transition-state theory on HSE06-D3(BJ)//r²SCAN+rVV10 predicts that the reaction O-AlEt2* + N2O → O-AlEt(OEt)* + N2 (oxidant's insertion; following O-H* + AlEt3 → O-AlEt2* + C2H6; the grafted Al is bonded to one O and one OH of the surface) on α-cristobalite SiO2(101) with 4.9 single silanols per nm² (1.63 nm² cell) (remark: not checked against measurements) has a log10 of the rate constant of crossing the barrier in s⁻¹ (from the adsorbed state, 300 °C) of -3.4 and a log10 of the rate constant of crossing the barrier in s⁻¹ (from the adsorbed state, 400 °C) of -1.1.

transition-state theory on HSE06-D3(BJ)//r²SCAN+rVV10 gives the etch step (*Ge)GeCl3 + Br(g) → *Ge• + GeBrCl3(g) (Br• breaking the last Ge-Ge back bond; once the site has reacted with 2 Cl2) on Ge(100)(2×1)-Cl, one Cl atop each dimer atom (A = 1.28 nm² per surface cell) (remark: this method missed its lab check on barriers; includes the strain of a crowded layer; semilocal DFT tends to lower or remove radicals' barriers) a log10 of the rate constant of crossing the barrier in s⁻¹ (from the adsorbed state, 25 °C) of 3.0, a log10 of the rate constant of crossing the barrier in s⁻¹ (from the adsorbed state, 250 °C) of 7.1 and a log10 of the rate constant of crossing the barrier in s⁻¹ (from the adsorbed state, 600 °C) of 9.2.

transition-state theory on r²SCAN+rVV10 gives the reaction PHC(CH3)3* → PC(CH3)3* + H* (decomposition of an adsorbed fragment; the group's H moves to a surface Ge atom that is three or more bonds from its site, and its P atom bonds to a surface Si atom that is two bonds from its site) at the two atoms of one dimer (Si-PHC(CH3)3 and Si-H) on otherwise clean pseudomorphic Si₀.₅Ge₀.₅(001)-2×1 on Si (−2.0% in-plane strain) (lateral cell area of 2.36 nm²) (remark: this method missed its lab check on barriers; may be too high, as neighbouring dimers tilt alike at a saddle; one random arrangement of the alloy) a log10 of the rate constant of crossing the barrier in s⁻¹ (400 °C) of 5.8, a log10 of the rate constant of crossing the barrier in s⁻¹ (600 °C) of 7.4, a log10 of the rate constant of crossing the barrier in s⁻¹ (800 °C) of 8.4 and a log10 of the rate constant of crossing the barrier in s⁻¹ (1000 °C) of 9.1.

transition-state theory on RPBE//r²SCAN+rVV10 gives the etch step (*N)2(*NH)Si(CH3) + HCl(g) → (*N)2(*NH)SiCl + CH4(g) (HCl replacing CH3) on β-Si₃N₄(0001) with NH₂ and NH coverages of 6.0 and 6.0 nm⁻² (1.50 nm² slab model) (remark: r2SCAN+rVV10 missed its lab check on barriers; a higher saddle may lie on the way; a proton is already shared or passed in the adsorbed state; the saddle may be that of another motion; this method's largest rise lies between other states) a log10 of the rate constant of crossing the barrier in s⁻¹ (from the adsorbed state, 25 °C) of -15.2, a log10 of the rate constant of crossing the barrier in s⁻¹ (from the adsorbed state, 250 °C) of -2.5 and a log10 of the rate constant of crossing the barrier in s⁻¹ (from the adsorbed state, 600 °C) of 4.3.

transition-state theory on HSE06-D3(BJ)//r²SCAN+rVV10 predicts that the reaction GaCl3(g) → GaCl2* + Cl* (dissociative adsorption; GaCl2 goes to the As atom and Cl to the In atom) at two bonded surface atoms (bare In and bare As) on InAs(110) clean surface (lateral cell area of 1.57 nm²) (remark: r2SCAN+rVV10 missed its lab check on barriers) has a log10 of the rate constant of crossing the barrier in s⁻¹ (from the adsorbed state, 400 °C) of 6.8, a log10 of the rate constant of crossing the barrier in s⁻¹ (from the adsorbed state, 550 °C) of 7.9 and a log10 of the rate constant of crossing the barrier in s⁻¹ (from the adsorbed state, 700 °C) of 8.7.

transition-state theory on ωB97M-V//r²SCAN+rVV10 with a CCSD(T) cluster correction predicts that the etch step (*Si)2(*SiH)SiH + H2O(g) + H2O(g) → (*Si)2SiH(OH) + *SiH2 + H2O(g) (H2O breaking the Si-Si dimer bond, with a second H2O as the proton's relay) on Si(100)-(2×1), with one H on each dimer atom (1.18 nm² cell) (remark: r2SCAN+rVV10 missed its lab check on barriers) has a log10 of the rate constant of crossing the barrier in s⁻¹ (from the adsorbed state, 25 °C) of -13.9 and a log10 of the rate constant of crossing the barrier in s⁻¹ (from the adsorbed state, 250 °C) of -3.4.

transition-state theory on HSE06-D3(BJ)//r²SCAN+rVV10 gives the reaction O-H* + O-SiCl3* → (O)2SiCl2* + HCl (later ligand exchange; following O-H* + SiCl4 → O-SiCl3* + HCl; the grafted Si is bonded to two O of the surface) on hydroxylated m-HfO₂(1̄11) surface with 2.3 nm⁻² terminal and 2.3 nm⁻² bridging OH (lateral cell size 1.31 nm²) (remark: r2SCAN+rVV10 missed its lab check on barriers; other bonds change too; the forward barrier counts from a state in which a bond has already changed; the products lie above the transition state; the saddle may be that of another motion) a log10 of the rate constant of crossing the barrier in s⁻¹ (from an intermediate, 100 °C) of -3.1, a log10 of the rate constant of crossing the barrier in s⁻¹ (from an intermediate, 200 °C) of 0.5, a log10 of the rate constant of crossing the barrier in s⁻¹ (from an intermediate, 300 °C) of 2.8 and a log10 of the rate constant of crossing the barrier in s⁻¹ (from an intermediate, 400 °C) of 4.5.

transition-state theory on rev-vdW-DF2//r²SCAN+rVV10 gives the reaction Ni(CO)4 → Ni(CO)3* + CO* (dissociative adsorption) on bare W(110) (1.13 nm² cell) (remark: r2SCAN+rVV10 missed its lab check on barriers; a lower path may exist) a log10 of the rate constant of crossing the barrier in s⁻¹ (from the adsorbed state, 100 °C) of 10.3, a log10 of the rate constant of crossing the barrier in s⁻¹ (from the adsorbed state, 200 °C) of 10.8, a log10 of the rate constant of crossing the barrier in s⁻¹ (from the adsorbed state, 300 °C) of 11.2 and a log10 of the rate constant of crossing the barrier in s⁻¹ (from the adsorbed state, 400 °C) of 11.5.

transition-state theory on rev-vdW-DF2//r²SCAN+rVV10 gives the reaction InMe3 → InMe2* + Me* (dissociative adsorption) on bare rutile TiO2(110) (1.15 nm² cell) (remark: r2SCAN+rVV10 missed its lab check on barriers; sensitive to the slab's thickness) a log10 of the rate constant of crossing the barrier in s⁻¹ (from the adsorbed state, 100 °C) of 11.4, a log10 of the rate constant of crossing the barrier in s⁻¹ (from the adsorbed state, 200 °C) of 11.7, a log10 of the rate constant of crossing the barrier in s⁻¹ (from the adsorbed state, 300 °C) of 11.9 and a log10 of the rate constant of crossing the barrier in s⁻¹ (from the adsorbed state, 400 °C) of 12.0.

transition-state theory on r²SCAN+rVV10 predicts that the reaction O-H* + O-Si(OH)3* → (O)2Si(OH)2* + H2O (condensation; following O-H* + SiCl4 → O-SiCl3* + HCl and then O-SiCl3* + H2O → O-SiCl2(OH)* + HCl and then O-SiCl2(OH)* + H2O → O-SiCl(OH)2* + HCl and then O-SiCl(OH)2* + H2O → O-Si(OH)3* + HCl; the grafted Si is bonded to one O of the surface) on hydroxylated α-Al2O3(0001), with 15.3 bridging OH per nm² (1.37 nm² cell) (remark: not checked against measurements) has a log10 of the rate constant of crossing the barrier in s⁻¹ (100 °C) of -4.5, a log10 of the rate constant of crossing the barrier in s⁻¹ (200 °C) of -0.8, a log10 of the rate constant of crossing the barrier in s⁻¹ (300 °C) of 1.6 and a log10 of the rate constant of crossing the barrier in s⁻¹ (400 °C) of 3.3.